r²SCAN with HSE06 band edges gives interstitial As in LaAsO4 [I41/a] an E(+4/+5) - E_VBM of 1.03 eV, an E_CBM - E(+4/+5) of 5.24 eV, an E(+3/+4) - E_VBM of 1.23 eV, an E_CBM - E(+3/+4) of 5.05 eV, an E(+1/+3) - E_VBM of 2.81 eV and an E_CBM - E(+1/+3) of 3.47 eV.